First-principles data

Calculations on Ru_i diffusion in bixbyite indium oxide (q = +2) with RPA+ on r2SCAN's orbitals (remark: At the highest saddle the closed shell isn't the lowest electronic state; If the spin changes on the way, to 2 unpaired electrons, the barrier in r2SCAN could be as low as 2.16 eV; r2SCAN's gap at that k-point is only 0.24 eV in one structure, and the RPA is unsure at small gaps; this method missed its lab check) yield a 3D migration barrier of 2.88 eV.

Calculations on Au_i diffusion in polar orthorhombic hafnium oxide (q = -1) with r²SCAN (remark: In r2SCAN a form with the displaced host atom further from the guest, or the host further rearranged, lies up to 0.1 eV below the lowest compact form; this method missed its lab check) yield a migration barrier along [0 0 1] of 1.36 eV.